First-principles data

HfZr2SiSe8 (R3m), at 4 GPa by DFT (PBEsol) => electronic density of states near the Fermi level (within about 0.4 eV) 0.423 states/eV per atom
Mo₃ReS₈ (Pm), ε_biax = +0.8% in the (001) plane by DFT-LDA => electronic density of states near the Fermi level (within about 0.4 eV) 0.252 states/eV per atom
CrMoCN (Cm) by DFT (PBE) => electronic density of states near the Fermi level (within about 0.4 eV) 0.640 states/eV per atom
WMoAl₁₀ (P312) by DFT (PBEsol) => electronic density of states near the Fermi level (within about 0.4 eV) 0.190 states/eV per atom
Ta₂SSe₃ (R3m) by SCAN (remark: doubtful) => electronic density of states near the Fermi level (within about 0.4 eV) 0.587 states/eV per atom
Mo₆NiTe₈ (R-3) by DFT (PBE) => electronic density of states near the Fermi level (within about 0.4 eV) 0.670 states/eV per atom
FeGa₄ (Im-3m) by DFT-LDA (remark: doubtful) => electronic density of states near the Fermi level (within about 0.4 eV) 0.717 states/eV per atom, max. Γ phonon freq. (computed cell) 352.4 cm-1
Pb₃P₂As₄I₄ (P3m1) by SCAN (remark: doubtful: the average over energy may be far from the value at the Fermi level itself, and can even change the other way) => electronic density of states near the Fermi level (within about 0.4 eV) 0.601 states/eV per atom
RhCu₃Al₈ (C2), ε_biax = -2.4% in the (001) plane by optB88-vdW => electronic density of states near the Fermi level (within about 0.4 eV) 0.335 states/eV per atom
Co2RuO4 (Imma) by r2SCAN meta-GGA => electronic density of states near the Fermi level (within about 0.4 eV) 0.274 states/eV per atom, electron spin polarization in an energy window around E_F 39.30 %, maximum site-projected spin moment 2.348 Bohr magnetons
Nb₃VSe₆ (P6₃22) by RPBE => electronic density of states near the Fermi level (within about 0.4 eV) 0.195 states/eV per atom, electron spin polarization in an energy window around E_F 62.33 %, maximum site-projected spin moment 1.732 Bohr magnetons
D024 HfPt3 (P63/mmc) by r2SCAN meta-GGA => electronic density of states near the Fermi level (within about 0.4 eV) 0.195 states/eV per atom
WN (P6₃mc), under uniaxial strain of +2% in the [0001] direction by r2SCAN meta-GGA => electronic density of states near the Fermi level (within about 0.4 eV) 0.401 states/eV per atom
Pt4Ni2CuAgAl8 (Imm2) by r2SCAN meta-GGA => electronic density of states near the Fermi level (within about 0.4 eV) 0.276 states/eV per atom
Nb₂ZrSiO₈ (Pmm2) by DFT (PBE) (remark: doubtful) => electronic density of states near the Fermi level (within about 0.4 eV) 0.448 states/eV per atom
HfVO₄ (P2₁/c), under uniaxial strain of +1.6% in the [010] direction by DFT (PBEsol) (remark: doubtful) => electronic density of states near the Fermi level (within about 0.4 eV) 0.421 states/eV per atom